Within GW (G0W0@PBEsol), orthorhombic SnSi7 [Pmm2, orthorhombic] (remark: doubtful: the step to a band edge, which was taken from another method's bands, may not hold here) is found to have a computed VBM–CBM gap of 0.68 eV. Within rev-vdW-DF2, willemite-II Si3N4 is found to have a ν_VRH of 0.248, a Vickers hardness (empirical model) of 22.55 GPa, an aggregate compressional wave velocity VP of 11.43 km/s, an aggregate shear-wave velocity VS of 6.614 km/s and a Debye characteristic temperature from elastic data of 1023 K. Measurements on Si3N4 (P63/m) find a Poisson's ratio of 0.26 (ceramic, hot-pressed, 0% open porosity). Measurements on Si3N4 (phase not stated) find a Vickers hardness of 16 GPa (ceramic, 293 K), a longitudinal speed of sound of 11 km/s, a transverse speed of sound of 6.25 km/s (ceramic) and a Debye temperature of 1150 K. Within rVV10, rhombohedral Al6N5As [R32, rhombohedral] (remark: without LO-TO splitting) is found to have a highest phonon wavenumber at q = 0 (without LO–TO splitting) of 993 cm^-1. Within r2SCAN, TiWTaC3 [P3m1] (-1.5% biaxial strain in the (0001) plane, other dimensions held) is found to have an electronic DOS in a window of about ±0.2 eV centered on the Fermi energy of 0.319 states/eV per atom. Within PBE, orthorhombic Zr2GeSiO8 [Cmmm, orthorhombic] is found to have a ΔEf of -2.64 eV/atom. trigonal HfSTe [P3m1, trigonal] was studied in LDA (VWN) (remark: doubtful), where its electronic DOS in a window of about ±0.2 eV centered on the Fermi energy equals 0.186 states/eV per atom. beta-HGaO2 was studied in r2SCAN, where its a equals 2.958 Å, its lattice constant b equals 4.346 Å, its cell length c equals 4.905 Å, its theoretical density equals 5.411 g cm⁻³, its mean NN distance equals 1.381 Å and its minimum first-shell distance around Ga equals 1.932 Å. Measurements on HGaO2 (phase not stated) find a density of 5.23 g/cm³ (orthorhombic). Within PBEsol, an atomically thin sheet of GeBi2Te4 (under an in-plane biaxial strain of +1%) is found to have an electron affinity (EA) of 4.38 eV. Within PET-OMat-S (machine-learned potential), trigonal Zr4Sn2CN [P-3m1, trigonal] (remark: without LO-TO splitting) is found to have a highest phonon wavenumber at q = 0 (without LO–TO splitting) of 561 cm^-1. tetragonal SnGe4Te5 [I4/mmm, tetragonal] (at 6 GPa) was studied in PBE, where its (V − V0)/V0 equals -9.880 %. hexagonal In3ClBr2 [P-6m2, hexagonal] was studied in PET-OMat-S (machine-learned potential), where its bulk modulus B0 equals 17 GPa. Within PET-OMAD-S (machine-learned potential), monoclinic SnSiO4 [P21/c, monoclinic] ((001)-plane biaxial strain: -2.4%) is found to have a strain energy of 15.00 meV per atom and an average in-plane stress (tensile positive) of -10.59 GPa.